First-principles data

| compound | space group | system | method | lowest Γ-point phonon frequency excluding acoustic modes (imaginary reported as negative) [cm-1] |
|---|---|---|---|---|
| orthorhombic SnTeO5 | #62 | - | PBE | -163.4 |
| CdI2-type TiTe2 | - | ε_biax = -1.6% in the (0001) plane | r2SCAN+D3(BJ) | 103.4 |
| rhombohedral Si2GeSn | #160 | - | r²SCAN | 76.30 |
| orthorhombic Mg3ZnF8 | #65 | - | SevenNet-l3i5 (machine-learned potential) | 85.02 |
| epsilon-TiH2 | I4/mmm | -0.8% biaxial strain in the (001) plane | r²SCAN | 1096 |
| romarchite (SnO) | - | ε_biax = -0.8% in the (100) plane | LDA | 113.9 |
| tetragonal InBP2 | #115 | - | PBE | 115.6 |
| Sb2SeTe2 | - | sheet, +1% uniaxial strain along a shortest lattice vector | LDA | 51.48 |
| rhombohedral CdCl2 | #166 | - | LDA | 136.2 |
| tetragonal Au2GaSn2Sb | #115 | - | MACE-MPA-0 (machine-learned potential) | 26.86 |
| rhombohedral Li2Al4PtNi | #166 | - | PET-OMat-S (machine-learned potential) | 99.37 |
| monoclinic GeSi2O6 | #5 | +1% [100] uniaxial strain | rigid-ion Morse (force field) | 130.3 |